{"formula": "V2MnPd9", "sg": "P4/mmm", "xc": "r2SCAN", "elastic constant C13 [GPa]": 141.3, "elastic constant C33 [GPa]": 228.2, "elastic constant C44 [GPa]": 102.8, "largest spin moment on one atom [μB]": 4.316, "Poisson's ratio (Hill average)": 0.312, "longitudinal speed of sound in a polycrystal [km/s]": 5.069}
{"formula": "ScZrTaO6", "sg": "P-31c, no. 163", "case": "on the lattice of ScTiTaO6", "xc": "PBEsol", "elastic constant C13 [GPa]": 166.2, "elastic constant C33 [GPa]": 248.1, "elastic constant C44 [GPa]": 110.9, "Poisson's ratio (Hill average)": 0.325, "longitudinal speed of sound in a polycrystal [km/s]": 7.288, "transverse speed of sound in a polycrystal [km/s]": 3.709}
{"formula": "ScCr2B6", "sg": "P6/mmm, no. 191", "xc": "r2SCAN", "elastic constant C13 [GPa]": 73.56, "elastic constant C33 [GPa]": 359.8, "elastic constant C44 [GPa]": 184.0, "largest spin moment on one atom [μB]": 2.119, "Poisson's ratio (Hill average)": 0.137, "longitudinal speed of sound in a polycrystal [km/s]": 10.18}
{"formula": "TiAg", "sg": "P4/mmm, no. 123", "xc": "PBEsol", "elastic constant C13 [GPa]": 104.5, "elastic constant C33 [GPa]": 194.7, "elastic constant C44 [GPa]": 76.94, "Poisson's ratio (Hill average)": 0.358, "longitudinal speed of sound in a polycrystal [km/s]": 4.779, "transverse speed of sound in a polycrystal [km/s]": 2.248}
{"formula": "MoRh2", "sg": "I4/mmm", "xc": "r2SCAN", "elastic constant C13 [GPa]": 193.1, "elastic constant C33 [GPa]": 436.4, "elastic constant C44 [GPa]": 161.2, "Poisson's ratio (Hill average)": 0.290, "longitudinal speed of sound in a polycrystal [km/s]": 6.183, "transverse speed of sound in a polycrystal [km/s]": 3.361}
{"formula": "LiVC2O6", "sg": "R-3", "xc": "PBEsol", "elastic constant C13 [GPa]": 33.12, "elastic constant C33 [GPa]": 104.6, "elastic constant C44 [GPa]": 26.66, "largest spin moment on one atom [μB]": 1.625, "Poisson's ratio (Hill average)": 0.260, "longitudinal speed of sound in a polycrystal [km/s]": 6.435}
{"formula": "CaCo5", "sg": "P6/mmm, no. 191", "xc": "PBEsol", "elastic constant C13 [GPa]": 118.5, "elastic constant C33 [GPa]": 279.3, "elastic constant C44 [GPa]": 59.46, "largest spin moment on one atom [μB]": 1.642, "Poisson's ratio (Hill average)": 0.331, "longitudinal speed of sound in a polycrystal [km/s]": 5.616}
{"formula": "Na2BeGeP2", "sg": "P3m1, no. 156", "xc": "PBEsol", "elastic constant C13 [GPa]": 12.71, "elastic constant C33 [GPa]": 64.30, "elastic constant C44 [GPa]": 8.62, "median energy of the optical transitions [eV]": 3.486, "Poisson's ratio (Hill average)": 0.276}